Computed values

Crystal  Theory  Remark  Log10 of the rate constant in cm³ molecule⁻¹ s⁻¹ (100 °C, high-pressure limit)  Log10 of the rate constant in cm³ molecule⁻¹ s⁻¹ (200 °C, high-pressure limit)  Log10 of the rate constant in cm³ molecule⁻¹ s⁻¹ (300 °C, high-pressure limit)  Log10 of the rate constant in cm³ molecule⁻¹ s⁻¹ (400 °C, high-pressure limit)
gas-phase silylation reaction AlCl3 + SiH2Cl2 → Al(SiHCl2)Cl2 + HCl  transition-state theory with Eckart tunneling on ωB97M-V//ωB97X-D3(BJ)  not checked against measurements  -38.7  -33.5  -30.2  -27.7